Simulation summary

- free-standing HfO2 slab (parent phase: non-polar orthorhombic Pbcn, orientation: (100), cation layers: 6), indexed on a 4.9 × 5.7 × 5.2 Å cell, with 2 H2O taken up on each face per 30 Å² cell: one-shot HSE06 on r2SCAN+rVV10 orbitals and geometries (remark: not checked against measurements) energy with respect to the bulk monoclinic (P21/c) phase and isolated H2O at 0 K 64.3 meV per cation, bulk energy of the parent phase with respect to monoclinic P21/c bulk 65.4 meV per cation
- slab model of the antipolar orthorhombic Pbca ZrO2 (100) surface (free-standing, 6 cation layers), indexed on a 10.1 × 5.3 × 5.1 Å cell, with 3 H2O taken up on each face per 27 Å² cell: r2SCAN on r2SCAN+rVV10 geometries (remark: not checked against measurements) energy with respect to the bulk monoclinic (P21/c) phase and isolated H2O at 0 K -95.5 meV per cation, bulk energy of the parent phase with respect to monoclinic P21/c bulk 39.8 meV per cation
- free-standing (111) slab of monoclinic (P21/c) Hf0.5Zr0.5O2 with 5 cation layers, Hf and Zr in alternate planes, with 1 H2O taken up on each face per 49 Å² cell: PBEsol on r2SCAN+rVV10 geometries (remark: not checked against measurements) energy with respect to the bulk monoclinic (P21/c) phase and isolated H2O at 0 K 245.3 meV per cation